Sc$_3$PtNi$_2$ (P4/mmm); MACE-MPA-0 (machine-learned potential); Voigt–Reuss–Hill shear modulus 44.00 GPa; aggregate Young's modulus Y (VRH) 117.1 GPa; elastic stiffness c11 169.4 GPa; elastic stiffness c12 83.76 GPa; elastic stiffness c13 87.89 GPa; elastic stiffness c33 179.8 GPa
Mg2ZnGa9 (P4/mmm), Sn substituting for Ga (site 3 of 4), 1 in 18; r²SCAN; density of states within about 0.4 eV of the Fermi energy 0.322 states/eV per atom
CaCu2As2 (P-3m1), (11-20) surface, 8.0 Å film; GGA-PBEsol; vacuum work function 4.23 eV
WAlO$_4$ (C2/m), Zr replacing Al, site fraction 1/6; DD-RSH-CAM (remark: doubtful: the cell's symmetry or starting geometry may have kept it from a lower structure); calculated widest DOS gap near the Fermi level E$_F$ 1.134 eV; calculated E$_{LUMO}$ − E$_{HOMO}$ 0.723 eV; net μ$_{spin}$ per cell 3 Bohr magnetons; largest atomic spin magnetic moment 0.554 Bohr magnetons